Calculated properties

According to RPBE//rev-vdW-DF2, W(CH3)6 adsorbed on W(110) (remark: the same calculation in rev-vdW-DF2 missed its lab check) has an adsorption energy (negative values indicate binding) of 0.32 eV and a formation energy with W(s), CH4(g) and H2(g) as reference states of 8.13 eV.